Crystal & Case & Functional & Remark & Result \\
\hline
N in place of one Si atom in the top plane of the Si-terminated C49-TiSi2(021) surface & axes a < c < b, N relaxes off the site & rev-vdW-DF2 & this method missed its lab check on pure metals; the real surface would probably be partly covered by its own adatoms & substitution energy (N taken from gaseous NH3 minus 3/2 H2, Si returned to solid Si) 0.10 eV; segregation energy (from the like site 5.4 Å deep, negative if this site is favored) -2.15 eV \\
Ru substituting for one Co atom at a depth of 4.3 Å in Co/Si-terminated CoSi(100) & - & rev-vdW-DF2 & this method missed its lab check on pure metals; the clean slab may be magnetic & substitution energy (Ru taken from solid Ru, Co returned to ferromagnetic solid Co) 0.35 eV \\
Rh on W's site in amorphous W2C & mean over sites & DFT-r2SCAN & not checked against measurements; a learned potential made the glass & substitution energy (against bulk Rh and bulk W) -0.08 eV \\
Rh(111) with one top-layer Rh atom replaced by Ti & - & r2SCAN+rVV10 on rescaled rev-vdW-DF2 geometries & the same calculation in rev-vdW-DF2 missed its lab check on pure metals; the slab may have a lower magnetic state & substitution energy (Ti taken from solid Ti, Rh returned to solid Rh) -2.39 eV; segregation energy (from the like site 4.3 Å deep, negative if this site is favored) 0.15 eV \\
Sc substituting for one Co atom at a depth of 3.8 Å in Si-terminated CoSi2(111) & Sc does not stay on-site when relaxed & r2SCAN+rVV10 on rescaled rev-vdW-DF2 geometries & the same calculation in rev-vdW-DF2 missed its lab check on pure metals; the thin clean slab is slightly more stable with its upper planes slid; a host atom moved far off its site & substitution energy (Sc taken from solid Sc, Co returned to ferromagnetic solid Co) 1.82 eV \\
Ru(0001) with one top-layer Ru atom replaced by Ta & - & BEEF-vdW on rescaled rev-vdW-DF2 geometries & the same calculation in rev-vdW-DF2 missed its lab check on pure metals & substitution energy (Ta taken from solid Ta, Ru returned to solid Ru) -0.88 eV; segregation energy (from the like site 4.2 Å deep, negative if this site is favored) -0.20 eV \\
Br in place of one Nb atom in the top plane of the Nb(110) surface & Br relaxes off the site & RPBE on rescaled rev-vdW-DF2 geometries & the same calculation in rev-vdW-DF2 missed its lab check on pure metals; metastable, as the impurity lies lower away from the site & substitution energy (Br taken from gaseous HBr minus ½ H2, Nb returned to solid Nb) -1.13 eV; segregation energy (from the like site 4.6 Å deep, negative if this site is favored) -3.34 eV \\
Ir(100) with one top-layer Ir atom replaced by Hf & - & BEEF-vdW on rescaled rev-vdW-DF2 geometries & the same calculation in rev-vdW-DF2 missed its lab check on pure metals; the real surface reconstructs, unlike this one & substitution energy (Hf taken from solid Hf, Ir returned to solid Ir) -2.60 eV; segregation energy (from the like site 3.8 Å deep, negative if this site is favored) -0.39 eV \\